First-principles data

Formula; Case; Functional; Remark; q(EF = E_VBM), GaN [e]; Thermodynamically stable charge state at EF = E_CBM in GaN [e]
near-interfacial nitrogen vacancy in the Si3N4/GaN(1-100) system; d = 3.4 Å from interface 2 into GaN, NN: 4 Ga; HISS; "one site in one model; shallow levels aren't counted"; 1; -1